First-principles data

Task: estimate the r²SCAN+rVV10 with HSE06 band edges result for cubic NiSi2(111) on orthorhombic RuSb2(010) (remark: this method failed a lab check: a barrier's change between two metals on one substrate).
Answer: E_c − E_F at the interface -0.0790 eV and E_F − E_v at the interface 0.601 eV

Task: estimate the r²SCAN+rVV10 with HSE06 band edges result for cubic CoSi(110) on cubic BaF2(110), lattice match 2 (remark: this method failed a lab check: a barrier's change between two metals on one substrate).
Answer: E_c − E_F at the interface 3.07 eV and E_F − E_v at the interface 5.76 eV

Q: What does r²SCAN+rVV10 with HSE06 band edges give for cubic YZn(110) on SiC(110) (F-43m) (remark: this method failed a lab check: a barrier's change between two metals on one substrate)?
A: The E_c − E_F at the interface is 0.487 eV and the E_F − E_v at the interface is 1.74 eV.

Task: estimate the r²SCAN+rVV10 with HSE06 band edges result for cubic InTe(110) on monoclinic TlAsS2(001) (remark: this method failed a lab check: a barrier's change between two metals on one substrate).
Answer: E_c − E_F at the interface 0.540 eV and E_F − E_v at the interface 1.62 eV

Task: estimate the r²SCAN+rVV10 with HSE06 band edges result for trigonal Co2AlSi2(0001) on hexagonal Si3N4(0001) (remark: this method failed a lab check: a barrier's change between two metals on one substrate).
Answer: E_c − E_F at the interface 3.90 eV and E_F − E_v at the interface 1.89 eV

Task: estimate the r²SCAN+rVV10 with HSE06 band edges result for Ga(010)/AlF3(01−12).
Answer: E_c − E_F at the interface 3.14 eV

Task: estimate the r²SCAN+rVV10 with HSE06 band edges result for cubic Pt(110) on orthorhombic LaRhO3(001), lattice match 3 (remark: this method failed a lab check: a barrier's change between two metals on one substrate).
Answer: E_c − E_F at the interface 1.17 eV and E_F − E_v at the interface 0.972 eV

Q: What does r²SCAN+rVV10 with HSE06 band edges give for rhombohedral Y2C(0001) on rhombohedral KTbS2(0001), lattice match 2 (remark: this method failed a lab check: a barrier's change between two metals on one substrate; 4f levels left out)?
A: The E_c − E_F at the interface is 2.87 eV and the E_F − E_v at the interface is 0.268 eV.